## Ni2Co (C2/c)
HSE06 hybrid DFT results
computed band gap: 0.0 eV

## V2ZrCaO8 (I-4m2), (1 0 0) surface, 10.5 Å film
SG4 results
ionization energy: 7.2 eV

## wurtzite ZnSe (P63mc), Ge substituting for Se, 1 in 18
DD-r2SCANH results
computed widest gap near the Fermi level: 1.245 eV
computed gap between filled and empty levels: 1.245 eV
net spin moment of the cell: 2 μB
largest spin moment on one atom: 0.538 μB
measured: undoped ZnSe (wurtzite, P63mc): band gap = 2.8 eV

## Al4SnO7 (Pmn2_1), P incorporated on the O sublattice (P_O) (site 4 of 4), 1 in 28
AM05 results
net spin moment of the cell: 1 μB
largest spin moment on one atom: 0.667 μB

## PdAg4Hg4 (I4/mmm)
r2SCAN meta-GGA results
density of states within about 0.4 eV of the Fermi level: 0.285 states/eV per atom
energy of mixing from Hg4Ag5 and Hg4Pd5 in the I4/mmm structure: -13.31 meV/atom

## zirconium triselenide (P2_1/m), Mo incorporated on the Zr sublattice (Mo_Zr), 1 in 12
DFT-LDA results
remark: doubtful: the moment doesn't fit the electron count, so bands are partly filled on this k-mesh
net spin moment of the cell: 0.831 μB
largest spin moment on one atom: 0.704 μB

## Cr2Se3 (P-31c), Co substituting for Cr (site 2 of 3), 1 in 16
DFT (PBEsol) results
substitution energy: 0.5 eV

## tetragonal strontium hafnate, Mg incorporated on the Sr sublattice (Mg_Sr), 1 in 6
r2SCAN meta-GGA results
lattice constant a: 5.693 Å
lattice constant c: 8.258 Å
change in volume per atom: -2.153 %

## Sn4CuPd2 (R-3m), (0001) surface, 9.0 Å film
r2SCAN meta-GGA results
work function: 4.2 eV

## Sr2GaSbP (P21/m), (100) surface, 20.9 Å film
r2SCAN+SOC results
remark: doubtful: the cells may differ in a second way, such as a distortion that only some of them made, so their differences needn't come from the stated change
work function: 3.1 eV

## Ca3IrAl3Si2, (10-10) film, about 12 Å thick (on the ordered crystal's own axes), with Sr for the outermost Ca
HSEsol+SOC results
computed band gap: 0.0 eV

## AcCsS2 (R-3m), Cl incorporated on the S sublattice (Cl_S), 1 in 14
HSE06 hybrid DFT results
remark: doubtful
net spin moment of the cell: 0.249 μB
largest spin moment on one atom: 0.013 μB

## MoMgF6 (C2/m), free-standing 2D crystal, 1 layer
r2SCAN+D3(BJ)-ATM results
net moment: 0.2 μB/atom

## CuPd12Sb3 (P4/mmm), neutral vacant Sb site (Va_Sb) (site 1 of 2), 32-atom cell, from the pure elements
DFT (PBEsol) results
defect formation energy: 3.1 eV

## AlNiCoRu (I-4m2), (1 0 0) surface, 7.2 Å film
HSE06 hybrid DFT results
remark: doubtful
work function: 4.5 eV

## TaYN2O (Pmc2_1), (0 1 0) surface, 18.4 Å film
SevenNet-0 (machine-learned potential) results
surface energy: 0.7 J/m2

## Pd2Se3 (Cmcm), free-standing 2D crystal, 3 layers
HSE06+D3 results
mean distance to the nearest neighbour: 2.412 Å
height between the outermost atoms: 16.58 Å
mean spacing of the layers: 6.388 Å

## Ba2ZnAl (R3m), (11-20) surface, 8.9 Å film
BEEF-vdW results
density of states within about 0.2 eV of the Fermi level: 1.187 states/eV per atom

## Ni3CoFe (R3m)
PBEsol+DMFT results
largest lasting moment of a d shell in the paramagnet: 1.832 μB
largest instantaneous moment of a d shell: 2.389 μB

## SnPdBa (P2_13), neutral interstitial Sn (Sn_i), 24-atom cell
BLYP results
density of states within about 0.4 eV of the Fermi level: 0.454 states/eV per atom

## Al2Y4O (I4/mmm), (1 0 0) surface, 9.1 Å film
DFT (PBEsol) results
density of states within about 0.2 eV of the Fermi level: 0.867 states/eV per atom

## In2NiTe4 (I-4), I incorporated on the Te sublattice (I_Te), 1 in 20
r2SCAN meta-GGA results
substitution energy: -1.7 eV

## Ni8ZrLaB2 (P6/mmm), Zn incorporated on the Ni sublattice (Zn_Ni) (12-fold site), 1 in 24
r2SCAN meta-GGA results
lattice constant a: 4.939 Å
lattice constant c: 6.981 Å
mean distance from the doped site to its 2 nearest neighbours: 2.203 Å
change in volume per atom: 0.939 %

## Sc2HfRu3 (P4/mmm)
r2SCAN meta-GGA results
lattice constant a: 3.206 Å
lattice constant c: 9.611 Å
density: 9.609 g/cm³
mean distance to the nearest neighbour: 2.761 Å
shortest distance between two atoms: 2.759 Å

## Mo3TaCN (Imm2)
MACE-MPA-0 (machine-learned potential) results
shear modulus (Hill average): 73.03 GPa
Young's modulus (Hill average): 198.2 GPa
Poisson's ratio (Hill average): 0.357
longitudinal speed of sound in a polycrystal: 5.505 km/s
transverse speed of sound in a polycrystal: 2.594 km/s
elastic Debye temperature: 373.4 K

## InPt6Co (Pmmm), Fe incorporated on the Co sublattice (Fe_Co), 1 in 4
r2SCAN meta-GGA results
remark: doubtful
substitution energy: -0.8 eV

## CoZr3Hf3Sb2 (P-62m)
r2SCAN meta-GGA results
lattice constant a: 7.749 Å
lattice constant c: 3.608 Å

## Co7Ta6 mu phase, (10-11) surface, 8.2 Å film
r2SCAN meta-GGA results
mean distance to the nearest neighbour: 2.452 Å
distance between the film's outermost nuclei: 7.500 Å
shortest distance between two atoms: 2.338 Å

## thallium cobalt trichloride (P6_3/mmc), (10-10) surface, 11.7 Å film
r2SCAN meta-GGA results
remark: doubtful: the run may have ended in a false, metastable or unconverged electronic or spin state
ionization energy: 5.4 eV

## NiYGe3 (Cmmm)
HISS results
density of states within about 0.2 eV of the Fermi level: 0.200 states/eV per atom

## ScAgH4Cr2O10 (P-1), neutral interstitial H (H_i), 36-atom cell
AM05 results
remark: doubtful: differences from other cells or methods may come from unequal k-meshes, smearings or other settings
largest spin moment on one atom: 0.803 μB

## Mo3WNbTa (P2_1/m)
HSE06 hybrid DFT results
computed band gap: 0.0 eV